Formula	Space group	System	Functional	Result
zeta-niobium pentoxide	-	chlorine interstitial (Cl_{i})	HSE06	distance from the Cl atom to its nearest neighbour, O (charge +5) 1.49 Å; distance from the Cl atom to its nearest neighbour, O (charge +1) 1.72 Å; distance from the Cl atom to its nearest neighbour, Nb (charge -1) 2.45 Å
rutile germanium dioxide	P42/mnm	chlorine interstitial (Cl_{i})	r2SCAN	distance from the Cl atom to its nearest neighbour, O (charge +3) 1.70 Å; distance from the Cl atom to its nearest neighbour, O (charge +2) 1.74 Å; distance from the Cl atom to its nearest neighbour, O (charge +1) 1.74 Å; distance from the Cl atom to its nearest neighbour, O (charge 0) 2.01 Å; distance from the Cl atom to its nearest neighbour, Ge (charge -1) 2.17 Å